First-principles data

With r²SCAN, we obtain for interfacial diffusion of F at the Ir(111)/TaN(0001) coincidence interface with Ta-terminated WC-type TaN (matched at 16:13 surface cells, rotated by 13.9°, TaN strained by 2.7% and 2.7%) (remark: this method missed its lab check; an idealized interface; metastable, as the host can rebuild around the defect) an activation energy in the easiest direction minus the bulk value of 0.82 eV and an activation enthalpy of s·δ·Dgb relative to volume diffusion, lowest-energy direction of -3.43 eV.
With r²SCAN, we obtain for an SnS-type monolayer of SiTe (relaxed from a polar start) (remark: not checked against measurements; another form is lower than the polar one) a lattice constant along the armchair direction of 4.390 Å, a lattice parameter (zigzag) of 4.073 Å, a geometric thickness (between the outermost planes of atomic centers) of 2.84 Å and a polar metal displacement (armchair direction) of 0.389 Å.
With HSE06 ΔSCF on r2SCAN+rVV10 geometries, we obtain for an O atom (bonded to C, and to Zr of the surface) of intact adsorbed EtCOOH on ZrO2(-111) (monoclinic, clean surface) (coverage 0.75 per nm²) (remark: its lab check passed, but had no case like this; at best metastable, as a reacted form is lower; a bond of the surface opens) an EB(O 1s) (adsorbate-free surface E_vac = 0, calibrated to one experimental line) of 536.13 eV and a ΔBE(O 1s) vs. the substrate peak of 0.96 eV.
With DD-PBE0 on HSE06 geometries, we obtain for H(i)-Zr(La) in hexagonal La2O3 (space group P-3m1, trigonal) (charge +1, spin 1/2, about C1 symmetry, nucleus: La with 7 O at 2.34 to 2.84 Å, 4.78 Å from the atom with the most spin) (remark: this charge is never the stable one) a spin density integrated over the atom's Voronoi cell of 0.005 electrons.
With LAK on r2SCAN geometries, we obtain for an O atom (bonded to 3 In and 1 Ga; 3.97 Å from the defect) at an O vacancy (charge +2; the missing O was bonded to 2 In and 1 Ga; nearest metals Ga at 1.3 Å, In at 2.4 Å, In at 2.5 Å, Zn at 2.9 Å and In at 3.3 Å) in amorphous In-Ga-Zn oxide (In:Ga:Zn = 10:1:1) (remark: such values missed their lab check; a learned potential made the glass; includes a lasting rearrangement of the glass) a ¹⁷O QCC (C_Q) of 1.84 MHz.
With HSE06 band edges on the r2SCAN+rVV10 line-up, we obtain for a shorted FeCAP made of (001)-oriented Pca21 Hf0.5Zr0.5O2 and (111)-oriented, titanium-terminated TiN electrodes (8 cation planes thick, ordered alloy, rock-salt TiN strained to fit the film, abrupt single-domain model, polarization counted from cubic fluorite, with Ru in place of the metal of the electrode's first plane at its top interface, polarized toward the top interface) (remark: this method missed its lab check) an n-type Schottky barrier with polarisation pointing away from the interface of 1.57 eV, an EC − EF at the interface that the polarisation points towards of 3.10 eV, a p-type Schottky barrier with polarisation pointing away from the interface of 4.26 eV and a hole SBH at the interface on the head side of the polarization vector of 2.72 eV.
Calculations on the aqueous reaction with reactants S(O)2(OH)(OOH) and Si(SiH3)4 and products H2SO4 and Si(SiH3)3(OSiH3) (undissociated molecules at 1 mol/L in pure water, no explicit solvent) with DLPNO-CCSD(T)/CBS//B3LYP-D4 plus ωB97M-V/SMD solvation (remark: checked against only a few measurements) yield a ΔG at 25 °C of -491.6 kJ/mol.
With HSE06, we obtain for B on Si's site next to N on O's site in HfSiO4 (space group I41/amd) (charge -1, spin 1/2, about Cs symmetry, nucleus: O with 1 Si at 1.62 Å and 2 Hf at 2.11 to 2.25 Å, 2.88 Å from the atom with the most spin, mean of 2 alike) an isotropic ¹⁷O HFCC of -6.23 MHz, a ¹⁷O dipolar hyperfine coupling T (A∥ = a_iso + 2T) of -2.72 MHz, a spin density integrated over the atom's Voronoi cell of 0.016 electrons, a PAW-sphere s spin population of the atom of 0.001 electrons and a local p-channel spin population (PAW-sphere projection) of 0.012 electrons.
With PBEsol on rescaled r2SCAN geometries (VASP), we obtain for an interstitial hydrogen atom at a (0001) single Shockley fault (1SSF) with (3,1) stacking in SiC (space group P63mc, hexagonal) (4H polytype, Zhdanov numbers counted towards the Si face, charge +1) (remark: not checked against measurements; a relaxation didn't converge; uncertain by about 0.005 eV from the potential step across the fault) a segregation energy at the lowest site near the fault centre, negative if bound, from the lower-energy side of the polar fault of 0.014 eV.
Calculations on the aqueous conversion of [Hf(C5H7NO4)(OH)2(H2O)2] (distorted pentagonal bipyramidal, singlet, ligand bound by 1 amine N and 2 carboxyl O) to [Hf(C5H7NO4)(OH)2(H2O)] (octahedral, singlet, ligand bound by 1 amine N and 2 carboxyl O) (balanced by liquid water; ligand, in any protonation state: L-glutamate) with PBE0-D3(BJ)/SMD//B3LYP-D4 with no outer waters (remark: not checked against measurements) yield a change in standard Gibbs free energy at 25 °C of -8.5 kJ/mol.
With HSE06-D3(BJ)//r2SCAN+rVV10, we obtain for the reaction PCl3(g) → PCl2* + Cl* (dissociative adsorption) at neighbouring atoms of two dimers in one row (bare Si and bare Si) on otherwise H-covered Si(001)-2×1 (2.36 nm² cell) (remark: r2SCAN+rVV10 missed its lab check on barriers) an activation energy with respect to the adsorbed reactant of 0.11 eV, an apparent barrier referenced to separated reactants of -1.16 eV and an activation energy of the reverse reaction of 2.37 eV.
Calculations on Ca on Al's site next to a vacancy of N in wurtzite AlN (space group P63mc) (charge +1, spin 1/2, about Cs symmetry, nucleus: N with 4 Al at 1.85 to 1.93 Å, 1.85 Å from the atom with the most spin, mean of 2 alike) with DD-PBE0 on HSE06 geometries yield an a_iso(¹⁴N) of 4.92 MHz, a dipolar hyperfine coupling T of ¹⁴N (A∥ = A_iso + 2T) of 1.05 MHz, an e²Qq/h (¹⁴N) of 0.57 MHz and a spin density integrated over the atom's Voronoi cell of 0.020 electrons.
With PBEsol + non-self-consistent spin-orbit coupling on rescaled r2SCAN geometries, we obtain for an unsupported 5.01-nm-thick nanosheet with (100) faces, made of Ir (space group Fm-3m, cubic) (26 atomic layers, 300 K, current along [001]) (remark: not checked against measurements) a G_ball/W of 104 G₀/nm, a ballistic electrical conductance divided by cross-section area of 1.61 ×10¹⁵ S/m², a ballistic conductance per unit area relative to bulk of 0.828 and an electrical conductivity normalized to the bulk value for the same constant relaxation time of 0.685.
With RPBE, we obtain for He trapped at a vacancy in Co (space group Fm-3m) (ferromagnetic, He next to 12 Co) (remark: rough, from a coarse k-mesh) a relaxation volume of 1.3 Å³.
Calculations on an O atom (bonded to 2 In and 2 Zn at 2.00 to 2.26 Å) in amorphous In-Zn oxide (In:Zn = 5:1) (defect-free, quenched sample 4) with r²SCAN (remark: such values missed their lab check; a learned potential made the glass) yield a ¹⁷O QCC (C_Q) of -1.77 MHz and an EFG tensor asymmetry of 0.30.
With BEEF-vdW on rescaled rev-vdW-DF2 geometries, we obtain for out-diffusion of O at the tetragonal MoSi2(112) surface with Si termination (the most weakly bound atom of an adsorbed layer of 9.7 O atoms/nm² (8 per cell), with the others left on the surface, from its most stable site 2.15 to 4.3 Å deep to that up to 2.15 Å deep) (remark: not checked against measurements; the layer reconstructs the surface, and other reconstructions may be lower; a lower minimum on the inner side makes the barrier from there higher; not the effective barrier, as the route passes a lower minimum that would trap the atom) an energy of the saddle point relative to the starting site, without zero-point energy of 0.55 eV.
With r²SCAN, we obtain for an In atom (bonded to 6 O; 2.73 Å from the defect) (the lower in shift of 2 such) at interstitial H (charge -1; as a hydroxyl; nearest metals In at 2.6 Å, In at 2.7 Å, In at 2.7 Å, In at 2.7 Å and In at 2.9 Å) in amorphous In2O3 (remark: not checked against measurements; a learned potential made the glass; it may ionize in a larger cell; metals trap two of the electrons, and in HSE06 such forms are almost never as stable as charge +1; without the cell's charged background, about 0.2 eV higher per unit of positive charge; with the core hole its sign may differ) an initial-state ΔBE(In 1s) vs. the In mean in the defect-free film of 0.10 eV and an initial-state contribution to the In 1s binding energy shift, referenced to the same atom with no defect present of 0.15 eV.
Calculations on polar orthorhombic (Pca21) Hf0.5Zr0.5O2 with Sc on 12.5% of the cation sites and compensating vacancies on 3.12% of the O sites (clamped to the polar phase's (001) plane at 0% biaxial strain, in its own lowest orientation, one quasi-random Hf14Zr14Sc4O62 cell) with LDA (remark: not checked against measurements) yield a shortest edge length of the pseudo-cubic unit cell of 5.006 Å, a median of the three pseudocubic lattice parameters of 5.033 Å and a length of the longest pseudocubic cell edge of 5.142 Å.
With RPBE//r2SCAN+rVV10, we obtain for the reaction Zr* + 4 F* + 2 CH3OH(g) → Zr vacancy + ZrF2(OCH3)2(g) + 2 HF(g) at a top Zr atom (originally bonded to 6 F) on amorphous ZrF4 (1.39 nm² cell) (remark: r2SCAN+rVV10 missed its lab check on which materials etch; one site of one small amorphous model) an overall reaction energy, normalised to the number of atoms removed of 2.26 eV.
With DD-PBE0 on r2SCAN+rVV10 geometries, we obtain for the perovskite polymorph of KNbO3 ((111) film at +2% biaxial strain, space group Cm) (remark: not checked against measurements) a calculated band gap of 4.00 eV.
Calculations on an O atom (neighbours Ga at 1.93 Å (which has 5 O), Ga at 1.95 Å (5 O), In at 2.27 Å (6 O), In at 2.47 Å (6 O)) in amorphous oxide with a metal composition of In:Ga:Zn = 3:2:1 (defect-free, quenched sample 7, 1 eV broadening, energy scale calibrated to ZnO's measured peak) with r2SCAN with a full core hole (remark: not checked against measurements; a learned potential made the glass) yield a X-ray absorption cross-section σ at O K-edge peak 1 of 3 of 1.10 Mb, an O K-edge XAS peak cross-section (peak 2 of 3) of 0.71 Mb and an oxygen K-edge X-ray absorption cross section at peak 3 of 3 of 0.90 Mb.
With LAK on r2SCAN geometries, we obtain for an O atom (neighbours Ga at 1.97 Å (which has 5 O), Ga at 1.99 Å (4 O), In at 2.20 Å (5 O), In at 2.48 Å (5 O), In at 2.55 Å (6 O); 2.31 Å from the defect) at an O vacancy with one H 2.7 Å away (charge 0; as H on metal; the missing O was bonded to 2 In and 2 Ga; the metals nearest to the vacant site are In at 1.9 Å, Ga at 2.1 Å, In at 2.2 Å, Ga at 2.5 Å and Ga at 3.6 Å) in amorphous In-Ga oxide (In:Ga = 2:1) (remark: a learned potential made the glass; this form is never the stable one in HSE06) an integrated s spin density within the atom's PAW sphere of 0.006 electrons and a l = 1 projected spin population in the atom's PAW augmentation sphere of 0.085 electrons.
Calculations on an O atom (bonded to 4 Ga; 2.57 Å from the defect) at interstitial H (charge -1; as H on metal; nearest metals Ga at 1.6 Å, Ga at 2.8 Å, Ga at 2.9 Å, Ga at 3.0 Å and Ga at 3.2 Å) in amorphous Ga2O3 with HSE06 on r2SCAN geometries (remark: such values missed their lab check; a learned potential made the glass; usually not the lowest form at this charge) yield a ¹⁷O QCC (C_Q) of 3.39 MHz.
With B3LYP-D4/C-PCM, we obtain for the first intermediate in the aqueous cleavage of the B-N bond of B(NH2)2-NHB(NH2)2 (a cluster model of boron nitride) by HF (3 further explicit waters, etchant at 1 mol/L, associative path; at this point: adduct) a B-N bond distance (bond to the leaving group) of 1.497 Å, a B–F distance to the incoming group of 1.464 Å and a ∠(new bond, bond to LG) of 111 degrees.
With r²SCAN, we obtain for Re(Ga) in 3C-GaP (net spin 0 μB at charge 0 and 1 μB at charge -1) (remark: from an extrapolated curve; such barriers missed their lab check, and real ones can be far lower) an Eb,n (classical, CC diagram, q = 0 before capture) of 0.06 eV.
With r2SCAN+rVV10, we obtain for SnS-type PbGeTe2 monolayer, GeTe side up and PbTe side down (relaxed from a polar start) (remark: not checked against measurements; another form is lower than the polar one) a lattice constant along the armchair direction of 4.683 Å, a lattice parameter (zigzag) of 4.377 Å, a geometric thickness (between the outermost planes of atomic centers) of 3.00 Å, a polar metal displacement (armchair direction) of 0.332 Å, a 2D polarization (in-plane) of 277 pC/m and a ΔV (vacuum above minus vacuum below) of -0.708 V.
With LAK on r2SCAN geometries, we obtain for an O atom (bonded to 1 Ga and 3 Zn; 3.36 Å from the defect) at interstitial H (charge -1; as H on metal; nearest metals Zn at 1.6 Å, Zn at 1.7 Å, Zn at 2.8 Å, Zn at 2.8 Å and Ga at 2.9 Å) in amorphous oxide with a metal composition of In:Ga:Zn = 1:3:6 (remark: such values missed their lab check; a learned potential made the glass; usually not the lowest form at this charge; includes a lasting rearrangement of the glass) a ¹⁷O QCC (C_Q) of 1.67 MHz.
With RPBE, we obtain for Ni (space group Fm-3m, cubic) (in shear on (111) along [-1-12], other stresses relaxed) (remark: past the first instability in PBEsol) a shear component of the Cauchy stress at an imposed shear strain of 17.5% of 13.0 GPa, a shear component of the Cauchy stress at an imposed shear strain of 21% of 14.4 GPa, a shear component of the Cauchy stress at an imposed shear strain of 24.5% of 15.1 GPa, a shear component of the Cauchy stress at an imposed shear strain of 26.2% of 15.2 GPa, a shear component of the Cauchy stress at an imposed shear strain of 28% of 15.1 GPa and a shear component of the Cauchy stress at an imposed shear strain of 31.5% of 14.5 GPa.
With LAK with a full core hole on r2SCAN geometries, we obtain for an O atom (neighbours Ga at 1.87 Å (which has 5 O), In at 2.08 Å (4 O), In at 2.21 Å (5 O); 1.61 Å from the defect) at an O vacancy (charge +2; the missing O was bonded to 2 In, 1 Ga and 1 Zn; nearest metals In at 2.1 Å, Ga at 2.4 Å, In at 2.7 Å, Zn at 2.7 Å and In at 3.5 Å) in amorphous oxide with a metal composition of In:Ga:Zn = 2:1:1 (1 eV broadening, energy scale calibrated to ZnO's measured peak) (remark: such values missed their lab check; a learned potential made the glass) an O K-edge onset energy (σ = 0.25 Mb) of 531.68 eV, an intensity-weighted mean energy of the O K-edge absorption (528–548 eV) of 538.53 eV, a 1st peak energy in O K-XANES (of 3 peaks) of 533.6 eV, a position of the 2nd of 3 oxygen K-edge absorption peaks of 537.4 eV and an O K-edge absorption peak energy (3rd of 3 peaks) of 544.2 eV.
With r2SCAN + one-dimensional multiphonon theory with HSE06 coupling, we obtain for Au(Ti) in rutile TiO2 (net spin 0 μB at charge -1 and 1 μB at charge -2) (remark: depends on the cell's size; the host also self-traps holes; a lower state was found; other routes probably dominate; depends on where the coupling is taken; such values missed their lab check badly, and real capture can be far faster) a direct multiphonon hole capture cross-section at 300 K, charge state -2 of 9e-22 cm².
With PBEsol ΔSCF on r2SCAN+rVV10 geometries, we obtain for an S atom (in OS; bonded to O, and to Ta of the surface) of reacted SOCl2 (split into OS (on Ta) and 2 × Cl (on Ta)) on structurally distorted (100)-oriented cubic TaN with a bare surface (coverage 0.65 per nm²) (remark: not checked against measurements; the thin slab distorts; the surface is metastable, as it has a lower form; the slab is probably too thin, so it may be 0.4 eV off; other products may be lower) an EB(S 2p3/2) + φ(adsorbate-free surface) − EB(S 2p3/2 of gaseous SOCl2, site bonded to O and 2 Cl) of -8.46 eV.
With PBEsol on HSE06 geometries, we obtain for Hf on Si's site next to Mg on Si's site in beta-Si3N4 (space group P63/m) (charge -1, spin 1/2, about Cs symmetry, nucleus: Hf with 5 N at 1.98 to 2.64 Å, part of the defect, 1.98 Å from the atom with the most spin) (remark: the isotropic part lacks core polarization) a ¹⁷⁷Hf Fermi contact hyperfine interaction of -19.7 MHz and an axial part (A∥ − A_iso)/2 of the ¹⁷⁷Hf hyperfine tensor of 7.13 MHz.